Calculations on the (001) surface of Tm3Pt3Ga8 (space group Immm) with r²SCAN yield an E_vac − EF of 4.0 eV.

With r2SCAN+rVV10, we obtain for the (110) Ba₆RuSn₂ surface (space group Fm3̄m) an E_vac − EF of 2.2 eV.

Calculations on the (102) TiPt₂Zn surface (space group Pmmn) with r²SCAN yield an E_vac − EF of 4.8 eV.

Calculations on the (100) FeB-type YPt surface with PBEsol yield an E_vac − EF of 2.6 eV.

Calculations on the (401) HfZr₂ surface (space group Cmcm) with r²SCAN yield an E_vac − EF of 3.5 eV.

Calculations on the (101) ZrZn₃Al₄ surface (space group P4/mmm) with r²SCAN yield an E_vac − EF of 4.3 eV.

Calculations on the (110) Heusler Cu₂TiAl surface with r²SCAN yield an E_vac − EF of 4.6 eV.

Calculations on the (0001) Sc₂Ti₃Ge₃ surface (space group P6₃/mcm) with r²SCAN yield an E_vac − EF of 3.0 eV.